1. Cr₃SeI₄Cl₃ (space group P3m1, no. 156): r2SCAN+U+rVV10 ΔEf -0.86 eV/atom
2. VSeCl (space group C2/m): HSE06 calculated direct band gap 1.68 eV
3. U₂Pt₂Sn (space group P4₂/mnm, no. 136): r2SCAN n(U 6d) per atom summed over filled states 2.7, U 6d-band center vs. EF (occupied states) -3.28 eV, n(U 5f) per atom summed over filled states 3.0, U 5f-band center vs. EF (occupied states) -0.81 eV, n(Pt 5d) per atom summed over filled states 8.7, Pt 5d-band center vs. EF (occupied states) -4.00 eV
4. C₃H₄LiN₇O (space group P-1, no. 2): r2SCAN+rVV10 shifted to the HSE06 gap E_onset (direct absorption, α = 1/μm) 5.75 eV, calculated offset of the absorption onset above the band gap 0.79 eV, E_onset (direct absorption, α = 10/μm) 5.76 eV, direct absorption coefficient at 589 nm 0.00 per μm, limiting efficiency of a 0.5-micrometre-thick solar cell based on the direct absorption spectrum 0.0 %
5. LiGdS2 (space group R-3m): r2SCAN ΔEf -2.07 eV/atom
6. Y₂CoSn₆ (space group Cmmm, no. 65): r2SCAN average atomic basin volume of yttrium from Bader analysis 17.3 Å³, average atomic basin volume of cobalt from Bader analysis 14.7 Å³, average atomic basin volume of tin from Bader analysis 28.0 Å³
7. ScHf₃Pt₄ (space group Pm, no. 6): r2SCAN ε′(633 nm) 6.6, ε″(633 nm) 16
8. CrSO₄ (space group Cmcm, no. 63): r2SCAN+U effective electron mass in the a direction 1.1 m₀, electron mass parallel to the b-axis 1.3 m₀, effective mass of electrons along the crystallographic c axis 1.4 m₀
9. Mn₂SnCl₆ (space group P-31m, no. 162): r2SCAN+U+rVV10 average atomic basin volume of manganese from Bader analysis 11.2 Å³, average atomic basin volume of tin from Bader analysis 22.4 Å³, average atomic basin volume of chlorine from Bader analysis 29.7 Å³
10. VO(AsO4) (space group P21/c): HSE06 calculated direct band gap 4.00 eV, calculated band gap including spin-orbit coupling 3.99 eV
11. NaNdTiO4 (space group P4/nmm): r2SCAN energy separation between the two highest valence bands 0.00 eV
12. Ba₃S₄Br₂ (space group C2/c, no. 15): r2SCAN+rVV10 shifted to the HSE06 gap E_onset (direct absorption, α = 1/μm) 3.46 eV, calculated offset of the absorption onset above the band gap 0.16 eV, E_onset (direct absorption, α = 10/μm) 4.07 eV, direct absorption coefficient at 589 nm 0.00 per μm, limiting efficiency of a 0.5-micrometre-thick solar cell based on the direct absorption spectrum 1.4 %
13. Ba₂SrMoO₆ (space group P2₁/c, no. 14): r2SCAN calculated VBM–CBM gap 2.64 eV
14. KSrUCl₆ (space group P-31c, no. 163): r2SCAN+U U-site μ_spin magnitude (incl. SOC) 2.62 Bohr magnetons, net μ_spin (SOC) 2.90 μB per formula unit
15. Co₈Cu (space group I4/mmm, no. 139): r2SCAN n(Co 3d) per atom summed over filled states 7.8, Co 3d-band center vs. EF (occupied states) -2.89 eV, n(Cu 3d) per atom summed over filled states 9.7, Cu 3d-band center vs. EF (occupied states) -3.44 eV
16. Ca2MnO3 (space group Immm): r2SCAN+U effective electron mass in the a direction 0.47 m₀, electron mass parallel to the b-axis 0.48 m₀, effective mass of electrons along the crystallographic c axis 0.52 m₀